First-principles data

formula & symmetry & system & functional & remark & result \\
\hline
Sc4SiSe3 & Cmmm & - & DFT-PBEsol & - & electronic DOS in a window of about ±0.2 eV centered on the Fermi energy 0.425 states/eV per atom; G_VRH 53.13 GPa; isotropic Young's modulus in the Voigt–Reuss–Hill (VRH) scheme 132.2 GPa; Poisson's ratio (Voigt–Reuss–Hill average) 0.244; longitudinal sound speed in the polycrystalline material 5.796 km/s; v_t (polycrystal) 3.371 km/s \\
WIrCo2 & Cmcm & - & PBEsol+SOC & - & electronic DOS in a window of about ±0.2 eV centered on the Fermi energy 0.797 states/eV per atom; maximum local spin moment 0.285 μB; maximum absolute m_orb over all atomic sites 0.012 μB \\
BaMgCu2P2 & P-3m1 & +3% biaxial strain in the (10-10) plane, other dimensions held & DFT-PBEsol & - & electronic DOS in a window of about ±0.2 eV centered on the Fermi energy 0.121 states/eV per atom; strain energy 17.12 meV per atom; half-trace of the in-plane stress tensor (compression negative) 4.748 GPa \\
Pd1 Ru1 Zr4 & P4/mmm & - & DFT (LDA) & - & electronic DOS in a window of about ±0.2 eV centered on the Fermi energy 0.846 states/eV per atom \\
Al3 Mn2 Ni1 & P4/mmm & - & DFT-r2SCAN & - & electronic DOS in a window of about ±0.2 eV centered on the Fermi energy 0.436 states/eV per atom; DOS spin polarization near E_F -12.73 %; maximum local spin moment 2.880 μB \\
Co4Al3Ge & Pmmm & -2% uniaxial strain along [001] & TASK & - & electronic DOS in a window of about ±0.2 eV centered on the Fermi energy 0.386 states/eV per atom; DOS spin polarization near E_F 59.91 %; maximum local spin moment 0.505 μB \\
C4 Ca1 Co4 Sr1 & I422 & - & r²SCAN+rVV10 & - & electronic DOS in a window of about ±0.2 eV centered on the Fermi energy 0.521 states/eV per atom \\
Fe1 Sc4 Zn1 & P4/mmm & on the lattice of Ti4FeZn & DFT-PBEsol & - & electronic DOS in a window of about ±0.2 eV centered on the Fermi energy 1.205 states/eV per atom \\
S1 Se3 Sn1 Zr1 & Cm & -0.8% biaxial strain in the (100) plane & rev-vdW-DF2 & - & electronic DOS in a window of about ±0.2 eV centered on the Fermi energy 0.267 states/eV per atom; strain energy 0.878 meV per atom; half-trace of the in-plane stress tensor (compression negative) -0.797 GPa \\
Cr1 Mn4 Nb5 & P4/mmm & - & DFT-r2SCAN & - & electronic DOS in a window of about ±0.2 eV centered on the Fermi energy 0.418 states/eV per atom; DOS spin polarization near E_F -31.94 %; maximum local spin moment 0.806 μB \\
ScAlSi2 & P-3m1 & - & DFT-HSE06 & doubtful: the k-mesh, or the interpolation on it, may be too coarse & electronic DOS in a window of about ±0.2 eV centered on the Fermi energy 0.196 states/eV per atom \\
Ga1 P1 W1 & C2 & +4.5% biaxial strain in the (001) plane, other dimensions held & DFT-r2SCAN & - & electronic DOS in a window of about ±0.2 eV centered on the Fermi energy 0.305 states/eV per atom; strain energy 56.68 meV per atom; half-trace of the in-plane stress tensor (compression negative) 12.66 GPa \\
Co1 Hf3 Sb2 Zr3 & P-62m & - & DFT-PBEsol & - & electronic DOS in a window of about ±0.2 eV centered on the Fermi energy 0.772 states/eV per atom; G_VRH 76.99 GPa; isotropic Young's modulus in the Voigt–Reuss–Hill (VRH) scheme 193.2 GPa; single-crystal elastic constant C11 229.8 GPa; single-crystal elastic constant C12 91.82 GPa; single-crystal elastic constant C13 84.22 GPa \\
Ag1 Ni5 Se1 & P4/mmm & - & SG4 & - & electronic DOS in a window of about ±0.2 eV centered on the Fermi energy 0.935 states/eV per atom \\
Au1 Cu3 Pd6 & C2 & - & DFT-r2SCAN & doubtful: the average over energy may be far from the value at the Fermi level itself, and can even change the other way & electronic DOS in a window of about ±0.2 eV centered on the Fermi energy 0.917 states/eV per atom \\
Cu4 W1 & I4/m & - & DFT-r2SCAN & - & electronic DOS in a window of about ±0.2 eV centered on the Fermi energy 0.643 states/eV per atom; G_VRH 35.95 GPa; isotropic Young's modulus in the Voigt–Reuss–Hill (VRH) scheme 101.6 GPa; single-crystal elastic constant C11 260.6 GPa; single-crystal elastic constant C12 166.8 GPa; single-crystal elastic constant C13 160.6 GPa \\